When AuAsO4 [C2/c] is calculated with r2SCAN, the electronic permittivity by r2SCAN is 4.13.
As measured, CaO (Fm-3m) has an electronic permittivity of 3.33 (rocksalt). We ran r2SCAN on rock-salt CaO [Fm-3m] and found that its electronic permittivity by r2SCAN is 3.52.